Simulation summary

DFT (PBEsol) predicts that cinnabar-type HgSe [P3121] has a calculated minimum direct band gap of 0.693 eV. Experimentally, HgSe (F-43m) has a band gap of 0.0 eV (zero-gap material). PET-OMat-S (machine-learned potential) gives WSBr [F-43m] a polycrystalline P-wave velocity of 3.353 km/s, a polycrystalline transverse sound velocity of 1.915 km/s and a Debye temperature from elastic wave velocities of 227.8 K.